compound	symmetry	system	theory	result
MgAg3Zn3	P63/m	(0001) surface, 9.0 Å film	PBEsol	density of states within about 0.2 eV of the Fermi level 0.403 states/eV per atom
GeSeTe	C2/m	sheet, 2 layers	vdW-DF3-opt2	density of states within about 0.2 eV of the Fermi level 0.450 states/eV per atom
NiPS	P21/c	(001) surface, 10.9 Å film	r2SCAN	density of states within about 0.2 eV of the Fermi level 0.481 states/eV per atom
aluminum	-	slab cut parallel to the (101̄1) plane, film thickness ~11 Å	WC	density of states within about 0.2 eV of the Fermi level 0.481 states/eV per atom
ScNiCu	I4mm	(110) surface, 9.0 Å film	PBEsol	density of states within about 0.2 eV of the Fermi level 0.742 states/eV per atom
(100) Pd₃Sn surface	#139	thickness t = 4.1 Å	r2SCAN+SOC	density of states within about 0.2 eV of the Fermi level 0.525 states/eV per atom
(100) Ge₃RhSr surface	#107	thickness t = 8.8 Å	r2SCAN	density of states within about 0.2 eV of the Fermi level 0.552 states/eV per atom
(001) PtU surface	#63	thickness t = 7.9 Å	BEEF-vdW	density of states within about 0.2 eV of the Fermi level 2.303 states/eV per atom; spin polarisation near the Fermi level 43.35 %; largest spin moment on one atom 2.320 μB